Calculated properties

compound & space group & case & theory & workfunction [eV] \\
\hline
hexagonal Hf$_3$VB$_8$ & P6/mmm & (10$\bar{1}$4) surface plane & LDA & 4.6 \\
trigonal Li$_5$B$_4$ & P$\bar{3}$m1 & (0001) surface plane & r²SCAN & 2.3 \\
rhombohedral NdScTe$_2$ & R$\bar{3}$m & (10$\bar{1}$4) surface plane & r²SCAN & 3.2 \\
tetragonal LaRu$_2$Ga$_2$B & P4/mmm & (001) surface plane & GGA-PBEsol & 2.6 \\